Simulation summary

formula  symmetry  case  method  result
Pd1 Se2  Pbca  -  optB88-vdW  N(E) within ~0.4 eV of E_F 0.554 states/eV per atom
wurtzite BP  P63mc  (10-10) surface, 5.5 Å film  MACE-MPA-0 (machine-learned potential)  surface formation energy 1.40 J/m^2